First-principles data

Task: estimate the r²SCAN+rVV10 result for NpTe3 (Cmcm).
Answer: maximum spin moment within an atomic sphere 3.81 μ_B

Task: estimate the r²SCAN+U result for Mg3MnO4 (#65).
Answer: maximum spin moment within an atomic sphere 4.22 μ_B

Task: estimate the r²SCAN+U result for CeNi(BO3)2 (#148).
Answer: maximum spin moment within an atomic sphere 1.72 μ_B

Q: What does r²SCAN+U give for Al2CrO5 (#63)?
A: The maximum spin moment within an atomic sphere is 1.63 μ_B.

Experimentally, K2ReCl6 (Fm-3m) has an ordered moment of 2.7 μB (for Re, neutron diffraction).
Task: estimate the r²SCAN+rVV10 result for antifluorite K2ReCl6.
Answer: maximum spin moment within an atomic sphere 1.81 μ_B

Task: estimate the r²SCAN+U result for Mg2MnSbO6 (P21/m).
Answer: maximum spin moment within an atomic sphere 3.36 μ_B and total energy of the lowest non-AM ordering minus that of the lowest AM ordering -9.4 meV per magnetic atom

Task: estimate the r²SCAN+U result for La3CrTi3O12 (#1).
Answer: maximum spin moment within an atomic sphere 2.35 μ_B

Q: What does DFT (r2SCAN) give for marcasite-type NaO2?
A: The maximum spin moment within an atomic sphere is 0.31 μ_B and the total energy of the lowest non-AM ordering minus that of the lowest AM ordering is -11 meV per magnetic atom.

Task: estimate the DFT (r2SCAN) result for La2CoCuN (#123).
Answer: maximum spin moment within an atomic sphere 1.42 μ_B

Task: estimate the DFT (r2SCAN) result for NbCo2Ir (#40).
Answer: maximum spin moment within an atomic sphere 1.33 μ_B and total energy of the lowest non-AM ordering minus that of the lowest AM ordering -40 meV per magnetic atom

Task: estimate the DFT (r2SCAN) result for Mo2MnB2 (#127).
Answer: maximum spin moment within an atomic sphere 2.75 μ_B and total energy of the lowest non-AM ordering minus that of the lowest AM ordering -32 meV per magnetic atom

Task: estimate the DFT (r2SCAN) result for VCoRhZn (#216).
Answer: maximum spin moment within an atomic sphere 1.55 μ_B